{"compound": "ordered AlP0.4As0.6", "space_group": "I-4m2", "method": "GFN1-xTB (tight binding)", "elastic constant C44 [GPa]": 41.91, "Poisson's ratio (Hill average)": 0.301, "Vickers hardness (empirical estimate) [GPa]": 4.765, "longitudinal speed of sound in a polycrystal [km/s]": 5.839, "transverse speed of sound in a polycrystal [km/s]": 3.115, "elastic Debye temperature [K]": 372.4}
{"compound": "TiIrCdAl intermetallic", "space_group": "F-43m", "method": "PBEsol", "elastic constant C44 [GPa]": 83.01, "Poisson's ratio (Hill average)": 0.406}
{"compound": "chalcopyrite BeGeN2", "method": "MACE-MPA-0 (machine-learned potential)", "elastic constant C44 [GPa]": 203.9, "Poisson's ratio (Hill average)": 0.207, "longitudinal speed of sound in a polycrystal [km/s]": 9.001, "transverse speed of sound in a polycrystal [km/s]": 5.470, "elastic Debye temperature [K]": 850.7}
{"compound": "CuAg2Al intermetallic", "space_group": "I4/mmm", "method": "PET-MAD-S 1.6 (machine-learned potential)", "elastic constant C44 [GPa]": 59.90, "Poisson's ratio (Hill average)": 0.349, "longitudinal speed of sound in a polycrystal [km/s]": 4.200, "transverse speed of sound in a polycrystal [km/s]": 2.024, "elastic Debye temperature [K]": 274.3}
{"compound": "ordered Mg0.2Hg0.8Se0.4Te0.6", "space_group": "R3m", "method": "PET-OMat-S (machine-learned potential)", "elastic constant C44 [GPa]": 10.48, "Poisson's ratio (Hill average)": 0.341, "longitudinal speed of sound in a polycrystal [km/s]": 2.807, "transverse speed of sound in a polycrystal [km/s]": 1.378, "elastic Debye temperature [K]": 142.2}
{"compound": "lanthanum indium germanide (LaInGe)", "space_group": "P3m1", "method": "PBEsol", "elastic constant C44 [GPa]": 54.83, "Poisson's ratio (Hill average)": 0.251, "longitudinal speed of sound in a polycrystal [km/s]": 3.897, "transverse speed of sound in a polycrystal [km/s]": 2.247, "elastic Debye temperature [K]": 250.8}
{"compound": "C1 N4 Ti2", "space_group": "P-3m1", "method": "PET-MAD-S 1.6 (machine-learned potential)", "elastic constant C44 [GPa]": 20.39, "Poisson's ratio (Hill average)": 0.426, "longitudinal speed of sound in a polycrystal [km/s]": 7.684, "transverse speed of sound in a polycrystal [km/s]": 2.755, "elastic Debye temperature [K]": 425.1}
{"compound": "O3 Si1 Zn1", "space_group": "R3c", "method": "rigid-ion Morse (force field)", "elastic constant C44 [GPa]": 50.47, "Poisson's ratio (Hill average)": 0.326, "longitudinal speed of sound in a polycrystal [km/s]": 7.384, "transverse speed of sound in a polycrystal [km/s]": 3.755, "elastic Debye temperature [K]": 605.6}
{"compound": "ordered Sn0.5Si0.5S2", "space_group": "I-4", "method": "PET-OMAD-S (machine-learned potential)", "elastic constant C44 [GPa]": 19.77, "Poisson's ratio (Hill average)": 0.237, "longitudinal speed of sound in a polycrystal [km/s]": 3.357, "transverse speed of sound in a polycrystal [km/s]": 1.971, "elastic Debye temperature [K]": 223.1}
{"compound": "Be3 Hg2 S4 Se1", "space_group": "R3m", "method": "PET-OMat-S (machine-learned potential)", "elastic constant C44 [GPa]": 20.93, "Poisson's ratio (Hill average)": 0.327, "longitudinal speed of sound in a polycrystal [km/s]": 4.183, "transverse speed of sound in a polycrystal [km/s]": 2.120, "elastic Debye temperature [K]": 263.8}
{"compound": "yttrium titanium carbide (YTiC)", "space_group": "P4/nmm", "method": "MACE-MPA-0 (machine-learned potential)", "elastic constant C44 [GPa]": 52.31, "Poisson's ratio (Hill average)": 0.253, "longitudinal speed of sound in a polycrystal [km/s]": 5.598, "transverse speed of sound in a polycrystal [km/s]": 3.220, "elastic Debye temperature [K]": 410.8}
{"compound": "As3 Ga5 In1 Sb3", "space_group": "P3m1", "method": "PBEsol", "elastic constant C44 [GPa]": 25.63, "Poisson's ratio (Hill average)": 0.263, "Vickers hardness (empirical estimate) [GPa]": 4.788, "longitudinal speed of sound in a polycrystal [km/s]": 4.235, "transverse speed of sound in a polycrystal [km/s]": 2.401, "elastic Debye temperature [K]": 266.6}
{"compound": "MgY2In intermetallic", "space_group": "Fm-3m", "method": "PBEsol", "elastic constant C44 [GPa]": 56.91, "Poisson's ratio (Hill average)": 0.271}
{"compound": "In2 Mg1 O6 Si1", "space_group": "R3", "method": "MACE-MPA-0+D3(BJ) (machine-learned potential)", "elastic constant C44 [GPa]": 86.14, "Poisson's ratio (Hill average)": 0.261, "longitudinal speed of sound in a polycrystal [km/s]": 6.837, "transverse speed of sound in a polycrystal [km/s]": 3.889, "elastic Debye temperature [K]": 587.2}
{"compound": "BaPdP", "space_group": "P-6m2", "method": "PET-OMat-S (machine-learned potential)", "elastic constant C44 [GPa]": 22.67, "Poisson's ratio (Hill average)": 0.337, "longitudinal speed of sound in a polycrystal [km/s]": 3.921, "transverse speed of sound in a polycrystal [km/s]": 1.946, "elastic Debye temperature [K]": 222.7}
{"compound": "As2 In5 N1 P2", "space_group": "R3m", "method": "PBEsol", "elastic constant C44 [GPa]": 24.95, "Poisson's ratio (Hill average)": 0.319, "Vickers hardness (empirical estimate) [GPa]": 4.134, "longitudinal speed of sound in a polycrystal [km/s]": 4.346, "transverse speed of sound in a polycrystal [km/s]": 2.241, "elastic Debye temperature [K]": 257.7}